First-principles data

[hybrid DFT (HSE06)] monoclinic Fr6Co2O5 (Cm): computed least direct gap = 2.08 eV, computed band gap with spin-orbit coupling = 2.10 eV
[hybrid DFT (HSE06)] trigonal HgFe2Br6Cl2 (P-3): computed least direct gap = 2.57 eV, computed band gap with spin-orbit coupling = 2.49 eV
[r2SCAN+rVV10] monoclinic K3GaS3 (P2_1/c): computed least direct gap = 3.52 eV
[r2SCAN+rVV10] monoclinic Tl2Ca(SeO3)2 (C2/m): computed least direct gap = 3.03 eV, computed band gap with spin-orbit coupling = 2.55 eV